[DD-PBE0 on HSE06 geometries] beta-Ga2O3 (C2/m), Tc on Ga's site, charge +1, spin 3/2, on the Ga site with 6 O at a mean 2.00 Å, about Cs symmetry: total gallium spin population = 0.06 electrons, total oxygen spin population = 0.50 electrons, total technetium spin population = 2.44 electrons